MACE-MPA-0 (machine-learned potential) run on Zn₃Pt₄Cd [I4/mmm, tetragonal] (remark: without LO-TO splitting) finished: highest phonon wavenumber at q = 0 (without LO–TO splitting) = 187 1/cm